With RPBE//rev-vdW-DF2, we obtain for the reaction SiH4* → SiH3* + H* on Ir(211) precovered with 14.6 F per nm² (1.09 nm² cell) (remark: the layer rearranges into a lower form than its reference; it may split as it lands; the layer has a lower arrangement that the search missed; counts from the reactant's rearranged layer; the top may be too high, as its layer is in a higher form than the reactant's; the barrier may be too low, as DFT didn't follow the whole path; the reactant is unbound in this method, so this means little) a reaction barrier measured from the adsorbed reactant of 1.55 eV. With ωB97M-V/SMD//B3LYP-D4 with no outer waters and a literature proton hydration energy, we obtain for the aqueous equilibrium [Ag(C2H3O2)(H2O)2] ⇌ [Ag(C2H3O2)(OH)]⁻ + H2O + H⁺ (ligand, in any protonation state: acetate) (remark: this method missed its lab check; the method's mean absolute error on like measurements is 4.1 log units) an acid dissociation exponent at 25 °C of 9.6 and a standard reaction free energy ΔG° at 25 °C of 54.6 kJ/mol. Calculations on a lone Br atom on free-standing monolayer h-BN with a four-atom defect hole consisting of one N site and its three neighbouring sites (at the transition state for permeation) with r2SCAN+rVV10 (remark: bonds of the sheet break open; the top is no saddle, but the path's highest minimum) yield a total magnetic moment of 1 μB, a magnitude of the largest atomic moment opposing the main one, in its PAW sphere of 0.57 μB and a magnitude of the largest atomic moment in its PAW sphere of 0.57 μB. Calculations on interfacial Hf in the Cu(111)/SiO2(0001) coincidence interface (crystalline SiO2, α-quartz structure, O-terminated) (A = 0.66 nm² per solute, coincidence lattice of 4:1 surface meshes, azimuthal rotation 0°, SiO2 strained by 2.8% and 2.8%) with r2SCAN (remark: this method missed its lab check; an idealized interface, with no sites tried inside the SiO2; may depend strongly on the coverage; the conductor would break within itself first; the bare oxygen-rich face may have a lower form) yield a Rice-Wang change in work of separation per solute atom, solute on the Cu fracture surface (negative if embrittling) of 3.70 eV and a change in the Griffith work of interfacial separation due to the solute (solute on the Cu fracture surface) of 0.89 J m-2.